Simulation summary

| compound | symmetry | system | theory | remark | result |
|---|---|---|---|---|---|
| an isolated pair of neutral Ni and Tl atoms | - | lowest electronic state found, relative to the separate atoms | scalar-relativistic LDA | not checked against measurements | interaction energy at a separation of 0.8 Å 474.5 eV; interaction energy at a separation of 0.9 Å 290.4 eV |
| low-density amorphous structure of InGaZnO4 at 4.75 grams per cubic centimetre | - | O atom (bonded to 1 In and 2 Ga at 1.85 to 2.13 Å), undefected host, quenched structure no. 3 | HSE06 on r2SCAN geometries | such values missed their lab check; a learned potential made the glass | oxygen-17 quadrupolar coupling C_Q 5.35 MHz |
| monoclinic HfO2 | P21/c | Hg on Hf's site, net spin 1 μB at charge -1 and 0 μB at charge -2 | DFT (r2SCAN) | this method missed its lab check | double acceptor level (-1/-2) above E_v 0.92 eV; double acceptor level (-1/-2) below E_c 3.66 eV |
| gas-phase dissociative electron attachment e⁻ + CoCp(CO)(N2) → CoCp(CO)⁻ + N2 | - | - | PBE0-D3(BJ)//ωB97X-D3(BJ) | not checked against measurements; the double hybrid and the other functionals disagree; a ground state's spin is unsure | minimum energy thermochemically required for the reaction at 0 K -0.58 eV |
| methylated amorphous SiO2 (a model of SiOCH), with 2.8 Si-CH3 and 1.4 OH per nm² | - | reaction O-H* + Mo(PhEt)2 → O-Mo(PhEt)(PhEt·H)* (Mo(PhEt)2 = bis(ethylbenzene)molybdenum), 1.45 nm² cell | HSE06-D3(BJ)//r2SCAN+rVV10 | r2SCAN+rVV10 missed its lab check on barriers; a lower path may exist; one patch of a glass that a learned potential made; the saddle may be that of another motion; the slab may have a lower form | activation barrier relative to the adsorbed state 1.57 eV; E_TS − E(separated reactants) 0.57 eV |
| Mo(110), with half a layer of O in threefold hollows (2×1) | - | O atom (bonded to C, and to 2 Mo of the surface) of intact adsorbed tricarbonyl(2,3-dimethylbutadiene)ruthenium, coverage 0.89 per nm² | r2SCAN+rVV10 | at best metastable, as a reacted form is lower | bond length d(O-C) 1.33 angstrom; d_min(O_ads–Mo_surf) 2.13 angstrom; longest O–Mo bond length to the surface 2.28 angstrom; perpendicular height above the outermost heavy atom of the adsorbate-free substrate 0.6 angstrom |
| the reaction SiCl(CH3)2* → Si(CH3)2* + Cl* on Ni(111) | - | - | optB88-vdW//rev-vdW-DF2 | not checked against measurements | reaction energy at infinite separation of the adsorbed species -0.35 eV |
| GeH2⁻ formation by dissociative electron capture in gaseous GeH2(vinyl) with loss of a C2H3 radical | - | - | B2GP-PLYP-D3(BJ)//ωB97X-D3(BJ) | not checked against measurements | minimum energy thermochemically required for the reaction at 0 K 1.59 eV |
| peroxo defect of charge +2 arising from hole self-trapping in noncrystalline In-Zn oxide (In:Zn molar ratio 1:5) | - | - | hybrid DFT (HSE06) | a learned potential made the glass; not checked against measurements, and a related check on crystals missed | site-to-site spread (1σ) in the +2/0 transition level for sites at the top of the valence band 0.19 eV; s.d. across sites at the valence band maximum of the transition energy level ε(+2/0), with the VBM as the energy zero 0.15 eV |
| CH2⁻ + CHCl fragmentation channel in DEA to gaseous C2H3Cl | - | parent molecule: chloroethylene | r2SCAN-D4//ωB97X-D3(BJ) | not checked against measurements; a ground state's spin is unsure | minimum energy thermochemically required for the reaction at 0 K 6.18 eV |
| Si | Fd-3m | Rh on Si's site at the Lomer edge dislocation, Burgers vector 1/2⟨110⟩, line along ⟨110⟩, glide plane (001), core structure: 5/7 ring, one defect per 15.4 Å of line | DFT (r2SCAN) | the crystal between the cell's cores is strongly sheared | nearest-neighbor distance of Rh at the dislocation core, charge state -1 2.24 angstrom; Loewdin partial charge of the rhodium atom at the dislocation core, for overall defect charge -1 0.17 e; distance r from the core center, most stable site, charge state -1 4.7 angstrom; excess Voronoi volume of its most stable site in the clean dislocation core, for charge state -1 1.9 % |
| Ru2B3 | P63/mmc | r2SCAN structure | r2SCAN with spin–orbit coupling | - | ⟨v_F⟩ 7.20 ×10⁵ m/s |
| LaZn2 | Imma | geometry optimized at the r²SCAN level, axis convention a < c < b | DFT-PBEsol | - | ρ₀λ product along a (constant mean free path approximation) 13.7 ×10⁻¹⁶ Ω m²; product of bulk resistivity and electron mean free path for current along b, with constant mean free path 13.0 ×10⁻¹⁶ Ω m²; product of bulk resistivity and electron mean free path for current along c, with constant mean free path 15.8 ×10⁻¹⁶ Ω m²; ρλ product (constant mean free path, from the direction-averaged conductivity) 14.1 ×10⁻¹⁶ Ω m² |
| 1,3-CHD/Ru(0001) | - | chd: 1,3-cyclohexadiene | RPBE//rev-vdW-DF2 | the same calculation in rev-vdW-DF2 missed its lab check | surface binding energy of the adsorbate, E_b (negative if bound) -0.72 eV; ΔE_f [CH4(g)/H2(g) reference] 6.54 eV |
| rock-salt MgO supercell with 4 of its 16 Mg atoms replaced by Be | - | one special quasirandom structure, (001) film biaxially strained by -1%, space group P1, pseudocubic a ≤ b | PBEsol on r2SCAN+rVV10 geometries | this method missed its lab check | ε_∞,aa 3.16; high-frequency relative permittivity ε_∞ in the b direction 3.17; high-frequency relative permittivity parallel to the c axis 3.18 |
| aqueous-phase scission by HCl of the Ga–O linkage in the [Ga(OH)3–OSi(OH)3]⁻ cluster representing a silicate of gallium | - | extra explicit H2O: 3, etchant: 1 mol/L, preassociated, pathway: metal binds incoming ligand first | ωB97M-V/SMD//B3LYP-D4 | this method missed its lab check; the metal has fewer neighbors than in many solids, so may react far more easily than its film; the metal may hold too few waters; ωB97M-V's barriers on metals are below measured ones; forms with a further bridge, which can be much lower, were left out | in vacuo electronic energy contribution to the free energy of activation at 25 °C 50.5 kJ mol⁻¹; solvation part of ΔG_act (continuum model, T = 25 °C) 6.4 kJ mol⁻¹; zero-point vibrational energy (ZPVE) contribution to the Gibbs energy of activation at 25 °C -13.9 kJ mol⁻¹; finite-temperature enthalpy correction to the Gibbs free energy barrier (without ZPVE) at 25 °C -1.9 kJ mol⁻¹; −TΔS‡ at 25 °C 2.7 kJ mol⁻¹ |
| CH2CHCHC adsorbed on the Al/Ir termination of IrAl(110) | - | - | RPBE//rev-vdW-DF2 | the same calculation in rev-vdW-DF2 missed its lab check | ΔE_f [CH4(g)/H2(g) reference] 5.58 eV |
| CoSi | P213 | Co vacancy | DFT (r2SCAN) | - | relaxation volume in a 128-site supercell -2.5 Å^3 |
| bcc tungsten | - | Fuchs–Sondheimer p = 0, no grain-boundary scattering, averaged over orientations | RPBE + a Boltzmann size-effect model | not checked against measurements | resistivity of a 5 nm wide square wire at 295 K 22.7 μΩ·cm; resistivity of a 10 nm wide square wire at 295 K 14.1 μΩ·cm; resistivity of a 20 nm wide square wire at 295 K 9.75 μΩ·cm; resistivity of a 50 nm wide square wire at 295 K 7.13 μΩ·cm |
| HZO | Pc | (V(Zr) + V(O)) complex, polar orthorhombic phase, Hf and Zr in alternate (001) planes, charge -1, spin 1/2, on the O site with 1 Hf and 2 Zr at a mean 2.11 Å, about C1 symmetry, nucleus: Zr with 7 O at 2.07 to 2.27 Å, 3.79 Å from the atom with the most spin | hybrid DFT (HSE06) | this charge is never the stable one; the isotropic part lacks core polarization | axial hyperfine parameter b of ⁹¹Zr (defined by A∥ = a + 2b) -1.26 MHz |
| AlCl3/Cu(111) adsorption system | - | - | r2SCAN+rVV10//rev-vdW-DF2 | the same calculation in rev-vdW-DF2 missed its lab check | surface binding energy of the adsorbate, E_b (negative if bound) -1.68 eV; formation energy relative to Al(s), HCl(g) and H2(g) -4.80 eV |
| gaseous ZrH4 | - | name: zirconium tetrahydride | CCSD(T)//ωB97X-D3(BJ) | not checked against measurements | VIE 11.02 eV; adiabatic ionization energy (rearranged cation) 8.33 eV; electron affinity (vertical) 0.63 eV; adiabatic electron affinity 0.94 eV; VDE (anion) 1.11 eV |
| the gas-phase reaction Y(OiPr)3 → Y(OH)(OiPr)2 + propene | - | - | ωB97M(2)//PBE0-D3(BJ) | not checked against measurements | single-step enthalpy barrier at 298 K 279.3 kJ mol⁻¹ |
| polar orthorhombic (Pca21) ZrO2 with Co on 3.12% of the cation sites and compensating vacancies on 1.56% of the O sites | - | fully relaxed, single Zr31CoO63 SQS | r2SCAN+rVV10 | not checked against measurements | K_VRH 203 GPa; G_H 101 GPa |
| the Σ9 (114)[1-10] symmetric tilt grain boundary in rock-salt TiN | - | - | DFT-PBEsol | not checked against measurements | γ_GB 2.729 J/m² |
| Si-Si bond oxidation by H2O2 in water (silicon cluster model SiH2(OH)-SiH2F) | - | alternative path (not the lowest found) via multi-step oxidation, 3 extra explicit waters, 1 M etchant | DLPNO-CCSD(T)/CBS//B3LYP-D4 plus ωB97M-V/SMD solvation | this method missed its lab check | effective activation Gibbs energy at 25 °C (maximum rise above the lowest preceding minimum, reactants included) 98.0 kJ mol⁻¹ |
| wurtzite ZnO | P63mc | Sc on Zn's site | hybrid DFT (HSE06) | a further charge may be stable; this method missed its lab check | maximum stable charge state, q_max 1 e; lowest value of q among the stable charge states 0.00 e |
| the reaction SiBrN(CH3)2* → SiN(CH3)2* + Br* on Si-terminated C54-TiSi2(111) | - | - | rev-vdW-DF2 | - | stretched Si-Br bond length in the TS geometry (bond breaking) 2.99 angstrom; magnitude of the imaginary frequency at the transition state in the rigid-slab approximation 36 cm⁻¹; total net Bader charge of the adsorbed species in the TS geometry -0.47 e; zero-point energy correction to the forward activation energy -0.03 eV |
| isolated neutral Be–Rb diatomic system | - | lowest-lying state found, rV(r)/(Z_1Z_2) in atomic units | scalar-relativistic r2SCAN | not checked against measurements | screening function of the repulsive pair potential at 0.8 Å 0.0354; screening function of the repulsive pair potential at 0.9 Å 0.0272; screening function of the repulsive pair potential at 1 Å 0.0206; screening function of the repulsive pair potential at 1.1 Å 0.0155; screening function of the repulsive pair potential at 1.2 Å 0.0117; screening function of the repulsive pair potential at 1.3 Å 0.00883 |
| m-ZrO2 (100) slab in vacuum (P21/c, 6 cation layers) | - | 2 HCl adsorbed on each surface per 28 Å² cell | HSE06 on r2SCAN+rVV10 geometries | this method missed its lab check; sensitive to the arrangement of H; the k-mesh can miss a band edge | ionisation energy from the bulk band edge (mean of both faces) 9.41 eV |
| single Hf atom on freestanding 1H-WS2 monolayer with two adjacent S vacancies in the top S layer | - | - | rev-vdW-DF2 on r2SCAN+rVV10 geometries | the same calculation in r2SCAN+rVV10 missed its lab check | maximum binding energy over all sites, relative to the free atom (positive = bound) 6.33 eV; transition-state energy relative to the isolated atom, for passage through the sheet -1.80 eV; lowest-energy-site energy with respect to an adatom on the pristine monolayer -4.31 eV; energy difference between the penetration transition state and an adatom on the pristine sheet, positive if the transition state is higher 0.22 eV |
| dissociation of adsorbed H2 into 2 adsorbed H atoms on Ir(111) at an O precoverage of 9.7 nm⁻² | - | slab cell with a surface area of 1.03 nm² | optB88-vdW//rev-vdW-DF2 | the same calculation in rev-vdW-DF2 missed its lab check on clean surfaces' barriers; the barrier may be too high, as the path starts above the reactants' lowest state; a stray imaginary mode, so a lower structure may lie near; the layer rearranges into a higher form than its reference, and a lower one may exist; the search may have missed a lower arrangement of the layer; DFT didn't follow the whole path; the clean surface's value is doubtful | coverage-induced shift of the transition-state energy from its clean-surface value, both relative to the gas phase 0.36 eV |